Simulation summary

Formula; Symmetry; System; Theory; Remark; Result
amorphous ternary oxide containing gallium and zinc in a mole ratio of 1 to 1; -; "O atom (bonded to 2 Ga and 1 Zn; 3.07 Å from the defect) at interstitial H (charge -1; as H on metal; nearest metals Zn at 1.7 Å, Zn at 1.8 Å, Ga at 2.5 Å, Zn at 3.1 Å and Ga at 3.3 Å)"; LAK on r²SCAN geometries; "such values missed their lab check; a learned potential made the glass; usually not the lowest form at this charge"; ¹⁷O NMR quadrupolar coupling parameter C_Q 5.17 MHz
amorphous indium gallium oxide (In:Ga = 1:2 in atomic ratio) with interstitial oxygen; -; at a site where it rests at charge 0 as a peroxide ion, with O bonded to Ga at 1.82 Å, and O bonded to Ga at 1.81 Å, Ga at 2.22 Å, Fermi level at the conduction band minimum, against ½O2; DFT-HSE06; "a learned potential made the glass; not checked against measurements, and a related check on crystals missed; a single hole may be bound too weakly; one site in one model; includes a lasting rearrangement of the glass; a lower form of another sort isn't counted"; formation energy of the defect in the -1 charge state 0.45 eV
gaseous ReCp(CO)2(CNMe); -; CNMe: methyl isocyanide; PBE0-D3(BJ); -; "shortest Re-C distance, centre to ligand 1.898 Å; longest rhenium-carbon distance from centre to ligand 2.310 Å; IAO atomic charge at the Re centre 0.57 e; net Bader charge on the Re center 1.21 e"
cubic boron arsenide; -; substitutional W impurity at the B site; r²SCAN with HSE06 band edges; such peaks were too low in GaN; PL band maximum ħω_max for radiative capture of a VBM hole in charge state -1 1.07 eV
(001)-(2×1) surface of Si with a Ge surface layer one atom thick, clean away from the reaction site; -; "reaction SiHCl2* → SiHCl* + Cl* (decomposition of an adsorbed fragment; the group's Cl moves to a surface Ge atom that is three or more bonds from its site, and its Si atom bonds to a surface Ge atom that is two bonds from its site) at the two atoms of one dimer (Ge-SiHCl2 and Ge-H), A = 2.36 nm² per surface cell"; rev-vdW-DF2//r²SCAN+rVV10; "not checked against measurements; a state with two lone dangling bonds may have a lower, spin-polarized form"; ΔE_rxn 0.55 eV
polar orthorhombic (Pca21) ZrO2 with Ce on 6.25% of the cation sites, with the dopants filling adjacent cation planes in turn, normal to the polar phase's c axis; -; stress-free, Zr30Ce2O64 cell, uniform polarization reversal with the polar and spacer layers swapping roles; r²SCAN+rVV10; "this method missed its lab check; real films switch at far lower fields"; "ideal coercive field from the steepest point of the switching energy profile, forward 8.2 MV/cm; backward-switching intrinsic Ec, from the steepest gradient of the energy–polarization path 8.8 MV/cm"
the (332)[1-10] symmetric tilt grain boundary in C11b MoSi2; -; -; DFT-r2SCAN; not checked against measurements; "interfacial energy of the grain boundary 1.842 J/m²; excess volume per unit area 0.21 Å"
an isolated pair of neutral Li and Tl atoms; -; lowest electronic state found; scalar-relativistic r²SCAN; -; "HOMO energy at 0.4 Å -5.72 eV; HOMO energy at 0.45 Å -5.68 eV; HOMO energy at 0.5 Å -5.67 eV; HOMO energy at 0.6 Å -5.64 eV; HOMO energy at 0.7 Å -5.45 eV; HOMO energy at 0.8 Å -5.08 eV"
InP (indium phosphide); F-43m; decohesion between adjacent (110) planes, separated between two adjacent mixed In–P layers, originally 2.09 Å apart; DFT-r2SCAN; on a k-mesh that may miss the band edges; "calculated band-gap energy at an unrelaxed cleavage opening of 0.15 Å 0.96 eV; calculated band-gap energy at an unrelaxed cleavage opening of 0.3 Å 0.90 eV; calculated band-gap energy at an unrelaxed cleavage opening of 0.45 Å 0.85 eV; calculated band-gap energy at an unrelaxed cleavage opening of 0.6 Å 0.80 eV; calculated band-gap energy at an unrelaxed cleavage opening of 0.64 Å 0.79 eV; calculated band-gap energy at an unrelaxed cleavage opening of 0.8 Å 0.75 eV"
oxidative addition reaction Rh(CH2CHCH2)(CO)2 + CH3CH2I → Rh(CH2CHCH2)(C2H5)I(CO)2 in the gas phase; -; -; PBE0-D3(BJ)//ωB97X-D3(BJ); the same calculation in ωB97M-V missed its lab check on transition metals' reaction enthalpies; enthalpy of reaction at 298 K -13.5 kJ mol⁻¹
quartz (silica); P3_221; substitutional C impurity at the O site, charge state +2, C1 symmetry; DFT-r2SCAN; further local modes may be missing; "d(C–O) at the defect 1.272 Å; total spin magnetic moment 0 Bohr magnetons"
rutile TiO2; -; (100) film strained 50% of the way to the lattice of SnO2, space group Pnn2; DFT-PBEsol; not checked against measurements; "lowest Γ-point optical phonon frequency (24-atom cell, no LO-TO splitting) 72 cm-1; frequency of the highest zone-center optical mode (24 atoms per cell, no LO/TO splitting) 811 cm-1"
electron-induced breakup of a free Si(O)HBr molecule into structurally rearranged Si(O)H⁺, a neutral bromine atom and 2 outgoing electrons; -; -; r²SCAN-D4//ωB97X-D3(BJ); not checked against measurements; thermodynamic threshold (T = 0 K) 10.36 eV
clean NiSi(010) slab (Miller indices referred to the Pnma cell with b shortest); -; "B atom (in B2H5; bonded to 4 H and B) of reacted B2H6 (split into B2H5 (on Ni and Si) and H (on Si)), at a coverage of 0.89/nm²"; PBEsol ΔSCF on r²SCAN+rVV10 geometries; "not checked against measurements; the thin slab distorts; the surface is metastable, as it has a lower form; other products may be lower"; binding-energy shift ΔEB of the B 1s level from that of B bound to 4 H and one B in gaseous B2H6 after addition of the adsorbate-free surface's work function φ -2.91 eV
Ir(CH2CHCCH2)(ads) on Ir(211); -; -; optB88-vdW//rev-vdW-DF2; the same calculation in rev-vdW-DF2 missed its lab check; formation energy referenced to solid Ir and gas-phase CH4 and H2 2.91 eV
Si–Si bond cleavage in the silicon cluster model SiH(SiH3)2-SiH3 by HF2⁻ in the presence of NH4⁺ in aqueous solution; -; 3 extra explicit H2O, [preassociated etchant] = 1 M, associative mechanism; ωB97M-V/C-PCM//B3LYP-D4; this method missed its lab check; "effective activation Gibbs energy at 25 °C (maximum rise above the lowest preceding minimum, reactants included) 131.5 kJ mol⁻¹; log₁₀(k_TST/s⁻¹) per bond (25 °C, [preassociated etchant] = 1 M) -10.3"
gas-phase reaction AlCl2(OiPr) → AlCl2 + OiPr; -; -; PBE0-D3(BJ); not checked against measurements; "ΔH_diss(298 K) of the bond 449.6 kJ mol⁻¹; reaction entropy at 298 K and 1 bar 183 J/(mol K)"
Co(PF3)3(ads) → Co(PF3)2(ads) + PF3(ads) on mixed-terminated (Al/Co) CoAl(110); -; -; RPBE//rev-vdW-DF2; this method puts whole depositions too far uphill; reaction energy E_rxn, non-interacting separate adsorbates -0.76 eV
Si(110) surface with its remaining dangling bonds terminated by H; -; reaction SiHCl3(g) → SiCl3* + H* (dissociative adsorption) at two bonded surface atoms (bare Si and bare Si), A = 1.25 nm² per surface cell; HSE06-D3(BJ)//r²SCAN+rVV10 with a CCSD(T) cluster correction; r2SCAN+rVV10 missed its lab check on barriers; "forward reaction barrier from the adsorbed state 0.72 eV; transition state energy with respect to the isolated reactants 0.27 eV; activation energy of the reverse reaction 2.60 eV; effective energy barrier (largest climb from any state to any later state on the path) 0.72 eV"
InGaZnO4 (amorphous, quench rate = 270 K/ps); -; "O atom (bonded to 1 Ga and 2 Zn; 3.66 Å from the defect) at interstitial H (charge +1; as a hydroxyl; nearest metals Zn at 2.6 Å, In at 2.6 Å, In at 2.7 Å, Ga at 3.4 Å and Ga at 3.4 Å)"; HSE06 on r²SCAN geometries; "such values missed their lab check; a learned potential made the glass"; ¹⁷O NMR quadrupolar coupling parameter C_Q 5.64 MHz
bare Cu(111); -; ordered monolayer of the thiol C6H6S (R-SH → RS* + ½ H2, R = phenyl), 4.55 molecules per nm², 2 per cell; rev-vdW-DF2; "not checked against measurements; without the metal adatoms that real thiolates bind"; "monolayer formation energy per molecule from the uncoated substrate and the vapor (negative values favorable) -1.34 eV; reaction energy per unit area relative to the uncoated surface and gas-phase molecules (negative = favorable) -6.1 eV/nm²"
amorphous gallium zinc oxide (Ga:Zn = 2:1 in atomic ratio) with interstitial hydrogen; -; averaged over samples; DD-PBE0; "a learned potential made the glass; the activation energy is too high, to judge by measurements"; macroscopic migration barrier, highest saddle on the easiest long-range path minus deepest-site energy, q = +1 1.38 eV
TaCp2 adsorbed on Si-terminated TaSi2(10-12); -; -; rev-vdW-DF2; -; "d(Ta_ads–Si_surf), shortest 2.57 Å; shortest adsorbate-surface Ta-Ta bond length 2.94 Å; d(C_ads–Ta_surf), shortest 2.53 Å; d(H_ads–Ta_surf), shortest 1.99 Å; maximum Ta-C bond length within the adsorbate 2.46 Å; longest C–C bond in the adsorbed species 1.49 Å"
OH⁺ + MnO + 2e⁻ fragmentation channel of gas-phase MnO(OH) under electron impact; -; -; PBE0-D3(BJ)//ωB97X-D3(BJ); not checked against measurements; thermodynamic threshold (T = 0 K) 16.51 eV